First-principles data

formula; space group; method; result
Tc2EuO8; P-3m1; r2SCAN+rVV10; "M_tot (monolayer) 7 μB per formula unit; monolayer thickness between outermost atomic centers 7.12 angstrom; layer strain upon isolation from the bulk -1.4 %; repeat distance per layer in the bulk 4.90 angstrom; closest interlayer contact distance 3.14 angstrom"
ScGdCl6; C2; r2SCAN+rVV10; "M_tot (monolayer) 7 μB per formula unit; monolayer thickness between outermost atomic centers 2.89 angstrom; repeat distance per layer in the bulk 5.88 angstrom; closest interlayer contact distance 3.59 angstrom"
VMnTe4; P2/m; r2SCAN+rVV10; "M_tot (monolayer) 4.47 μB per formula unit; monolayer thickness between outermost atomic centers 3.29 angstrom; repeat distance per layer in the bulk 6.51 angstrom; closest interlayer contact distance 3.92 angstrom"
VS2; P63mc; r2SCAN+rVV10; "M_tot (monolayer) 1 μB per formula unit; monolayer thickness between outermost atomic centers 2.85 angstrom; layer strain upon isolation from the bulk 0.0 %; repeat distance per layer in the bulk 5.84 angstrom; closest interlayer contact distance 3.54 angstrom"
La3N2; R-3m; r2SCAN+rVV10; "M_tot (monolayer) 0.16 μB per formula unit; monolayer thickness between outermost atomic centers 5.70 angstrom; layer strain upon isolation from the bulk 0.4 %; repeat distance per layer in the bulk 9.71 angstrom; closest interlayer contact distance 4.40 angstrom"
C8H12CuN4O6V2; P21/c; r2SCAN+rVV10; "M_tot (monolayer) 1 μB per formula unit; monolayer thickness between outermost atomic centers 8.50 angstrom; repeat distance per layer in the bulk 7.41 angstrom; closest interlayer contact distance 2.32 angstrom"
IrSnS4; C2/m; r2SCAN+rVV10; "M_tot (monolayer) 0.79 μB per formula unit; monolayer thickness between outermost atomic centers 2.77 angstrom; repeat distance per layer in the bulk 5.41 angstrom; closest interlayer contact distance 3.44 angstrom"
IrPtS4; C2/m; r2SCAN+rVV10; "M_tot (monolayer) 0.98 μB per formula unit; monolayer thickness between outermost atomic centers 2.49 angstrom; repeat distance per layer in the bulk 4.79 angstrom; closest interlayer contact distance 3.13 angstrom"